First-principles data

According to r²SCAN, a neutral scandium vacancy (next to 2 Sc, 4 Si and 8 Zn) in Sc$_{2}$Zn$_{3}$Si in #69 (36-atom cell, from the pure elements) has a formation energy of 2.64 eV.

According to r²SCAN, oxygen at the nitrogen position (next to 4 Sc and 2 Zr) in Sc$_{3}$ZrN$_{4}$ in #65 (1 in 16) has an a of 6.389 Å, a b of 9.021 Å, a cell length c of 3.195 Å, a mean dopant–neighbour distance over the 6 closest atoms of 2.299 Å and a volume change per atom of -0.156 %.